Calculated properties

hybrid DFT (HSE06) predicts that an O vacancy near the SiO$_{2}$/4H-SiC interface on the polar basal-plane faces (0.7 Å into the amorphous SiO2 from interface 2, the C face, (000-1), of 4H-SiC against SiO2, at a site bonded to 1 C + 1 Si) (remark: one site in one model; one charge is only metastable; this method missed its lab check; includes rebonding) has an optical charge-transition level from charge +1 to 0, relative to the 4H-SiC VBM of 1.55 eV, a reorganisation energy released in charge state 0 after vertical charge transition from +1 of 2.21 eV and a configuration coordinate displacement ΔQ for the +1/0 transition of 7.4 amu^½ Å.